First-principles data

Q: What does r2SCAN give for ZrSi6 (space group Cmcm)?
A: The mean atomic volume is 19 Å³/atom.

Q: What does r2SCAN give for BeBH₄ (space group No. 12)?
A: The mean atomic volume is 10 Å³/atom.

Task: estimate the r2SCAN result for TiVN₂ (space group No. 59).
Answer: mean atomic volume 9 Å³/atom

Task: estimate the r2SCAN result for BaLaNbO5 (space group P21/c).
Answer: mean atomic volume 15 Å³/atom

Q: What does r2SCAN+U give for LaCo₂AlO₅ (space group No. 9)?
A: The mean atomic volume is 11 Å³/atom.

Q: What does r2SCAN give for Ca₉Nb₇O₂₄ (space group No. 2)?
A: The mean atomic volume is 12 Å³/atom.

Task: estimate the r2SCAN result for Ti₃N₄ (space group No. 12).
Answer: mean atomic volume 12 Å³/atom

Task: estimate the r2SCAN+rVV10 result for Ga3S4 (space group C2/m).
Answer: mean atomic volume 23 Å³/atom

Task: estimate the r2SCAN result for SrAl₃Ge₂ (space group No. 166).
Answer: mean atomic volume 22 Å³/atom

Q: What does r2SCAN+U give for Lu₂NiO₅ (space group No. 135)?
A: The mean atomic volume is 12 Å³/atom.

Q: What does r2SCAN give for Mo9Si (space group P2/m)?
A: The mean atomic volume is 15 Å³/atom.

Q: What does r2SCAN+U give for Zn₃CoO₄ (space group No. 26)?
A: The mean atomic volume is 12 Å³/atom.

Task: estimate the r2SCAN result for CaLaMgTaO₆ (space group No. 2).
Answer: mean atomic volume 12 Å³/atom

Q: What does r2SCAN+rVV10 give for V₃Te₂Se (space group No. 194)?
A: The mean atomic volume is 21 Å³/atom.

Q: What does r2SCAN give for Sc₃O₅ (space group No. 1)?
A: The mean atomic volume is 12 Å³/atom.

Task: estimate the r2SCAN+rVV10 result for NiZnAsBr (space group P3m1).
Answer: mean atomic volume 18 Å³/atom